- amorphous InZnO_x (In/Zn = 1/1), O atom (bonded to 4 In at 2.14 to 2.39 Å), quenched, defect-free, sample ID 7: LAK on r²SCAN geometries (remark: such values missed their lab check; a learned potential made the glass) ¹⁷O NMR quadrupolar coupling parameter C_Q 2.09 MHz
- amorphous InGaO_x (In/Ga = 2/1), O atom (bonded to 2 In and 2 Ga; 3.93 Å from the defect) at interstitial H (charge -1; as a hydroxyl; nearest metals In at 2.5 Å, Ga at 2.7 Å, In at 2.8 Å, In at 2.8 Å and Ga at 2.9 Å): HSE06 on r²SCAN geometries (remark: such values missed their lab check; a learned potential made the glass; it may ionize in a larger cell; metals trap two of the electrons, and in HSE06 such forms are almost never as stable as charge +1; includes a lasting rearrangement of the glass) ¹⁷O NMR quadrupolar coupling parameter C_Q -2.26 MHz
- a-In–Ga–Zn–O with cation ratio In:Ga:Zn = 3:2:1, O atom (bonded to 1 In, 2 Ga and 1 Zn at 1.85 to 2.21 Å), quenched, defect-free, sample ID 6: r²SCAN with semicore states (remark: such values missed their lab check; a learned potential made the glass) ¹⁷O NMR quadrupolar coupling parameter C_Q 2.71 MHz
- amorphous InZnO_x (In/Zn = 2/1), O atom (bonded to 2 In and 2 Zn; 2.92 Å from the defect) at an O vacancy (charge +2; the missing O was bonded to 4 In; nearest metals In at 2.4 Å, In at 2.4 Å, In at 2.7 Å, In at 2.9 Å and Zn at 3.6 Å): LAK on r²SCAN geometries (remark: such values missed their lab check; a learned potential made the glass) ¹⁷O NMR quadrupolar coupling parameter C_Q 3.78 MHz
- a-In–Ga–Zn–O with cation ratio In:Ga:Zn = 2:3:1, O atom (bonded to 2 In, 1 Ga and 1 Zn; 2.79 Å from the defect) at interstitial H (charge +1; as a hydroxyl; nearest metals Ga at 2.3 Å, Ga at 2.6 Å, In at 2.6 Å, In at 3.0 Å and Ga at 3.0 Å): HSE06 on r²SCAN geometries (remark: such values missed their lab check; a learned potential made the glass) ¹⁷O NMR quadrupolar coupling parameter C_Q 1.64 MHz
- a-In–Ga–Zn–O with cation ratio In:Ga:Zn = 4:1:1, O atom (of a hydroxyl; neighbours In at 2.11 Å (which has 6 O), In at 2.29 Å (6 O), In at 2.38 Å (6 O); H at 0.980 Å; 0.98 Å from the defect) at interstitial H (charge +1; as a hydroxyl; nearest metals In at 2.4 Å, In at 2.6 Å, In at 2.7 Å, Ga at 2.8 Å and Ga at 2.8 Å): HSE06 on r²SCAN geometries (remark: such values missed their lab check; a learned potential made the glass; includes a lasting rearrangement of the glass) ¹⁷O NMR quadrupolar coupling parameter C_Q -5.16 MHz, quadrupole asymmetry parameter η 0.55
- amorphous In-Ga oxide (In:Ga = 1:1), O atom (bonded to 2 In and 1 Ga; 3.88 Å from the defect) at an O vacancy (charge 0; the missing O was bonded to 3 Ga; nearest metals Ga at 1.4 Å, Ga at 1.9 Å, Ga at 2.3 Å, In at 3.4 Å and Ga at 3.7 Å): r2SCAN (remark: such values missed their lab check; a learned potential made the glass) ¹⁷O NMR quadrupolar coupling parameter C_Q 6.12 MHz, quadrupole asymmetry parameter η 0.45
- amorphous GaZnO_x (Ga/Zn = 2/1), O atom (bonded to 2 Ga and 1 Zn; 3.64 Å from the defect) at an O vacancy holding one H (charge +1; as H on metal; the missing O was bonded to 2 Ga and 1 Zn; nearest metals Ga at 1.8 Å, Zn at 2.1 Å, Ga at 2.7 Å, Ga at 3.6 Å and Ga at 3.6 Å): LAK on r²SCAN geometries (remark: such values missed their lab check; a learned potential made the glass) ¹⁷O NMR quadrupolar coupling parameter C_Q 5.63 MHz